| formula | case | functional | remark | result |
|---|---|---|---|---|
| Mo(110) (clean surface) | C atom (in C2H6N; bonded to 3 H and N; one of 2 alike) of reacted Ta(NMe2)5 (split into C8H24N4Ta (on Mo) and C2H6N (on Mo)), coverage 0.89 per nm² | PBEsol ΔSCF on r2SCAN+rVV10 geometries | not checked against measurements; other products may be lower | C 1s XPS chemical shift vs. C bonded to 3 H and N in gas-phase Ta[N(CH3)2]5 (adsorbate-free surface work function added) -0.57 eV |
| W(110) (clean surface) | C atom (bonded to 2 H and C, and to 2 W of the surface) of intact adsorbed C2H4, coverage 0.88 per nm² | r2SCAN ΔSCF on r2SCAN+rVV10 geometries | not checked against measurements | vacuum-referenced C 1s binding-energy shift (work function of the adsorbate-free surface added) vs. gas-phase C2H4 (C bonded to 2 H and C) -1.83 eV; initial-state contribution to the C 1s core-level shift relative to C bonded to 2 H and C in gas-phase C2H4 (work function of the adsorbate-free surface added) 1.72 eV; final-state term of the C 1s CLS (ref. C bound to 2 H and C in C2H4 gas, adsorbate-free surface WF added) -3.55 eV |
| clean α-Al2O3(0001) | C atom (bonded to H and 2 C; one of 3 alike) of intact adsorbed pyridine, coverage 0.73 per nm² | PBEsol ΔSCF on r2SCAN+rVV10 geometries | not checked against measurements; less sure, as electrons probably drifted into a level that the hole pulls down | C 1s core-level shift with respect to C with H and 2 C neighbors in free pyridine, mean over 3 such atoms 0.46 eV |
| Co(0001) (clean surface) | C atom (bonded to 3 H and C; one of 3 alike) of intact adsorbed NEt3, coverage 1.19 per nm² | RPBE ΔSCF on r2SCAN+rVV10 geometries | not checked against measurements; the hole is probably overscreened in this small cell | core-level C 1s binding-energy shift (relative to C bonded to 3 H and C in gaseous NEt3, after adding the adsorbate-free surface's work function) -0.80 eV |
| SiO2/4H-SiC(11-20) structure after nitridation | C atom (bonded to 1 C at 1.63 Å and 3 Si at 1.91 to 1.95 Å; bonded to the added C; 3.6 Å into the 4H-SiC from the interface) at C on Si's site (charge 0; 2.3 Å into the 4H-SiC from the interface) in a stack | PBEsol ΔSCF on HSE06 geometries | atoms' shifts narrowly missed their lab check; one small model of the interface | C 1s binding energy shift with respect to the average in the interior of defect-free 4H-SiC 0.65 eV; ΔE_init(C 1s) relative to the mean binding energy inside defect-free 4H-SiC 0.70 eV; final-state contribution to the C 1s core-level shift relative to the mean line inside defect-free 4H-SiC -0.05 eV |
| 4H-SiC | Ti_{Si}–C_{Si} center, 4H polytype, charge 0, on the Si site with 4 C at 1.88 to 1.89 Å, atom: C with 4 C at 1.63 to 1.69 Å, part of the defect | r2SCAN ΔSCF | such values missed their lab check | C 1s binding energy minus its site-averaged value in the defect-free lattice 3.38 eV; C 1s initial-state CLS vs. site-averaged C in the defect-free host 3.56 eV; final-state term of the C 1s CLS (referenced to the mean of all C sites in the defect-free bulk) -0.18 eV |
| β-Si3N4(0001) with 6.0 NH2 and 6.0 NH per nm² | C atom (in C6H18N3Zr; bonded to 3 H and N; one of 6 alike) of the adsorbed product of the step N-H* + Zr(NMe2)4 → N-Zr(NMe2)3* + HNMe2, coverage 0.67 per nm² | HSE06 ΔSCF on r2SCAN+rVV10 geometries | not checked against measurements; the product may have lower forms | C 1s core-level shift (CLS) vs. gas-phase Zr(NMe2)4 C bonded to 3 H and N, mean of 8 alike atoms -1.74 eV |
| bare Ir(111) | C atom (in C2H5; bonded to 3 H and C; one of 2 alike) of reacted GaEt3 (split into C2H5Ga (on Ir) and 2 × C2H5 (on Ir)), coverage 0.98 per nm² | PBEsol ΔSCF on r2SCAN+rVV10 geometries | not checked against measurements; other products may be lower | C 1s core-level shift vs. C bonded to 3 H and C in gaseous TEGa (adsorbate-free surface work function added) -1.03 eV |
| clean (110) surface of RuAl | C atom (bonded to H, C and 2 Co, and to Al of the surface) of intact adsorbed dicobalt hexacarbonyl tert-butylacetylene, coverage 1.00 per nm² | RPBE ΔSCF on r2SCAN+rVV10 geometries | not checked against measurements; partly dissociated, with a bond stretched by over 18%; at best metastable, as a reacted form is lower | core-level C 1s binding-energy shift (relative to C bonded to H, C and 2 Co in gaseous CCTBA, after adding the adsorbate-free surface's work function) -1.54 eV |
| silicon (100) surface in the 2×1 reconstruction with one fluorine atom bonded to each dimer atom | C atom (in C5H2F6O2; bonded to O and 2 C, and to Si of the surface) of reacted hexafluoroacetylacetone (enol) (inserted into a surface Si-Si bond), coverage 0.85 per nm² | r2SCAN ΔSCF on r2SCAN+rVV10 geometries | not checked against measurements; other products may be lower | BE(C 1s) minus that of C bonded to O and 2 C in H(hfac) gas with non-H neighbors at 1.31, 1.36 and 1.52 Å -1.52 eV; initial-state part of the C 1s shift (relative to C bonded to O and 2 C in gaseous Hhfac, 1.31, 1.36 and 1.52 Å from its heavy neighbours) 0.37 eV; final-state (screening) part of the C 1s shift (relative to C bonded to O and 2 C in gaseous Hhfac, 1.31, 1.36 and 1.52 Å from its heavy neighbours) -1.89 eV |
| Pt(111) (clean surface) | C atom (in C6H18N3Si; bonded to 3 H and N; C-N 1.45 Å) of reacted SiH(NMe2)3 (split into C6H18N3Si (on Pt) and H (on Pt)), coverage 0.94 per nm² | RPBE ΔSCF on r2SCAN+rVV10 geometries | not checked against measurements; other products may be lower; the hole is probably overscreened in this small cell | ΔBE(C 1s) vs. C bonded to 3 H and N in SiH(NMe2)3(g) (adsorbate-free surface work function added) -0.11 eV |
| (101) surface of α-cristobalite SiO2 with a single-silanol density of 4.9 nm⁻² | C atom (in a molecule with no bond to the surface; bonded to O and 2 C; one of 4 alike) of intact adsorbed Pd(acac)2, coverage 0.61 per nm² | PBEsol ΔSCF on r2SCAN+rVV10 geometries | not checked against measurements | core-level C 1s binding-energy shift (relative to C bonded to O and 2 C in gaseous Pd(acac)2) 0.58 eV |
| Ru(0001) (clean surface) | C atom (bonded to 3 H and N) of intact adsorbed HNEtMe, coverage 0.99 per nm² | r2SCAN ΔSCF on r2SCAN+rVV10 geometries | not checked against measurements | core-level C 1s binding-energy shift (relative to C bonded to 3 H and N in gaseous HNEtMe, after adding the adsorbate-free surface's work function) -0.65 eV; initial-state part of the C 1s shift (relative to C bonded to 3 H and N in gaseous HNEtMe, after adding the adsorbate-free surface's work function) 1.84 eV; final-state (screening) part of the C 1s shift (relative to C bonded to 3 H and N in gaseous HNEtMe, after adding the adsorbate-free surface's work function) -2.49 eV |
| hydroxylated monoclinic HfO2(-111), with 2.3 terminal OH and 2.3 bridging OH per nm² | C atom (in C9H16HfN2; bonded to 2 H, N and Hf) of the adsorbed product of the step O-Hf(C5H5)(NMe2)2* + O → O-Hf(C5H5)(NMe2)(NMeCH2)* + OH (earlier: HfCp(NMe2)3 binds at O-H and loses NMe2 as HNMe2), coverage 0.76 per nm² | r2SCAN ΔSCF on r2SCAN+rVV10 geometries | not checked against measurements; the product may have lower forms | shift in C 1s core-electron binding energy (CEBE) from C coordinated to 3 H and one N in an isolated HfCp(NMe2)3 molecule -1.20 eV; C 1s core-electron binding-energy shift excluding final-state screening, relative to C coordinated by 3 H and N in gas-phase HfCp(NMe₂)₃ 0.76 eV; final-state contribution to the C 1s core-level shift relative to C bonded to 3 H and N in gas-phase HfCp(NMe2)3 -1.96 eV |
| bare AlN(10-10) | C atom (in C2H5; bonded to 3 H and C) of reacted GaEt3 (split into C4H10Ga (on Al and N) and C2H5 (on Al)), coverage 1.08 per nm² | PBEsol ΔSCF on r2SCAN+rVV10 geometries | not checked against measurements; other products may be lower | C 1s binding energy shift relative to C bonded to 3 H and C in gas-phase GaEt3 -1.01 eV |
| clean diamond(100)-(2×1) surface with symmetric dimers | C atom (bonded to 3 H and C; C-C 1.49 Å) of intact adsorbed acetylacetone (enol), coverage 0.99 per nm² | PBEsol ΔSCF on r2SCAN+rVV10 geometries | not checked against measurements; at best metastable, as a reacted form is lower | shift in carbon 1s binding energy from that of carbon bonded to 3 H and one C and lying 1.49 Å from its heavy neighbour in gaseous acetylacetone (Hacac) -0.85 eV |